First-principles data

Cs2Pb2BrCl5 [Cm] by PBEsol -> formation energy -1.54 eV per atom
Br2ILa [Cmcm] by PBEsol -> formation energy -2.04 eV per atom
MgSTe3Zn3 [Pm] by HSE06 -> formation energy -0.76 eV per atom
LaYOs2Ge2Si4 [Amm2] by r2SCAN -> formation energy -0.61 eV per atom
In2Ni3Sb [P6/mmm] by AM05 -> formation energy -0.20 eV per atom
Au3Sn [Pmmn] by optB86b-vdW (remark: doubtful: it includes the strain energy of another functional's geometry) -> formation energy -0.09 eV per atom
LaO8Y3 [Cm] by HSE06 -> formation energy -2.99 eV per atom
As3Ga3InSb [Pm] by PBEsol+D3(BJ) (remark: doubtful: it includes the strain energy of another functional's geometry) -> formation energy -0.16 eV per atom
Ba2N2I [C2/c] by BEEF-vdW -> formation energy -1.11 eV per atom
SSe2TeZn4 [I-42m] by PBEsol -> formation energy -0.62 eV per atom
N5NbTa4 [P-6m2] by PBEsol -> formation energy -1.33 eV per atom
Cu2GaInSe4 [I-4] by PBEsol -> formation energy -0.43 eV per atom
Sr2Hg2PAs [P-6m2] by rSCAN (remark: doubtful: it includes the strain energy of another functional's geometry) -> formation energy -0.64 eV per atom
AlScZr2 [Pmm2] by LDA -> formation energy -0.23 eV per atom
Mo2Si2TiZr [P4mm] by revTPSS -> formation energy -0.62 eV per atom
ZnSiO3 [R32] by r2SCAN -> formation energy -2.26 eV per atom [observed: ZnSiO3 (phase not stated): formation enthalpy = -1260 kJ/mol (298 K)]